First-principles data

* rock-salt RbH, neutral interstitial Cu atom, 32 atoms per supercell: r²SCAN largest shift of a host atom 0.898 Å
* ZrSiC₂ (R3m, #160), neutral interstitial O atom, 28 atoms per supercell: GGA-PBEsol largest shift of a host atom 0.553 Å
* AgGa₂ (P4/mmm, #123), neutral interstitial H atom, 24 atoms per supercell: GGA-PBE largest shift of a host atom 0.309 Å
* SiGe₃ (P4̄m2, #115), neutral interstitial Cu atom, 32 atoms per supercell: r²SCAN largest shift of a host atom 0.051 Å
* Hf₃Si₃N₈ (R3, #146), neutral N vacancy defect (next to 2 Si), 28 atoms per supercell: GGA-PBE largest shift of a host atom 0.241 Å
* In₂AlP₂Sb (I4mm, #107), neutral interstitial H atom, 30 atoms per supercell: GGA-PBE largest shift of a host atom 1.850 Å
* In₂YAlN₄ (P3m1, #156), neutral N vacancy defect (next to 1 Al), (0001) biaxial strain ε = +1.5% (indexed on the ordered crystal's axes), 32 atoms per cell: GGA-PBE largest shift of a host atom 0.102 Å
* MgH₂ (Imma, #74), neutral interstitial O atom, 72 atoms per supercell: GGA-PBEsol largest shift of a host atom 1.327 Å
* beta-Si₃N₄, neutral interstitial Li atom, 42 atoms per supercell: r²SCAN largest shift of a host atom 0.060 Å
* SrCeO3 (P3m1), neutral Cu interstitial, under -1.5% of biaxial strain in the (0001) plane (on the ordered crystal's own axes), 45-atom cell: GGA-PBE largest shift of a host atom 0.243 Å
* rock-salt LiCl, neutral Li self-interstitial, 54 atoms per supercell: GGA-PBE largest shift of a host atom 0.449 Å
* tetragonal perovskite PbTiO₃, neutral Ti vacancy defect, 30 atoms per supercell: GGA-PBEsol largest shift of a host atom 1.277 Å